Simulation summary

YBeSiO4(OH) (P21/c) by r²SCAN → total magnetic moment per atom 0.0 μB/atom
pyrochlore scandium pyrosilicate (Fd-3m, #227) by r²SCAN → total magnetic moment per atom 0.0 μB/atom